Ta2W3Mo2 in #42 was studied in PBE, where its electronic density of states near the Fermi level (within about 0.4 eV) equals 0.520 states/eV per atom.
The neutral silicon self-interstitial in SnSi3O8 in #5 (supercell size: 24 atoms, reference: pure elements) was studied in revPBE (remark: doubtful: it includes the strain energy of another functional's geometry), where its formation enthalpy equals 1.2 eV.